{"compound": "Al1 Ni1", "space_group": "#221", "system": "titanium impurity atoms dissolved, rich limits from the elemental reference phases or the onset of spontaneous vacancy formation, neglecting secondary compound phases", "method": "RPBE on r2SCAN geometries", "remark": "the same calculation in r2SCAN missed its lab check; this route is in doubt", "activation energy for Ni-vacancy-mediated diffusion at equilibrium under Ni-rich conditions, referenced to the most stable site [eV]": 6.01, "Q (V_Al mechanism, equilibrium, Ni-rich, from the most stable site) [eV]": 2.43, "Q (V_Ni mechanism, equilibrium, Al-rich, from the most stable site) [eV]": 2.89, "activation energy for Al-vacancy-mediated diffusion at equilibrium under Al-rich conditions, referenced to the most stable site [eV]": 3.47}
{"compound": "Ni1 Si1", "space_group": "#62", "system": "titanium impurity atoms dissolved, rich limits from the elemental reference phases or the onset of spontaneous vacancy formation, neglecting secondary compound phases", "method": "optB86b-vdW on r2SCAN geometries", "remark": "the same calculation in r2SCAN missed its lab check; this route is in doubt", "activation energy for Ni-vacancy-mediated diffusion at equilibrium under Ni-rich conditions, referenced to the most stable site [eV]": 5.48, "Q (V_Ni mechanism, equilibrium, Si-rich, from the most stable site) [eV]": 2.83}